| formula | case | theory | remark | Hf 4f7/2 BE (vs. E_vac of the adsorbate-free surface, one-point calibration to experiment) [eV] |
|---|---|---|---|---|
| (101) surface of α-cristobalite SiO2 bearing 2.4 trimethylsiloxy and 2.4 OH groups per square nanometer | Hf atom (in a molecule with no bond to the surface; bonded to 4 N) of intact adsorbed Hf(NEt2)4, coverage 0.61 per nm² | PBEsol ΔSCF on r2SCAN+rVV10 geometries | its lab check passed, but had no case like this; one of several forms of this termination; its calibration, in a metal, may not carry over; less sure for a transition metal in a compound | 19.15 |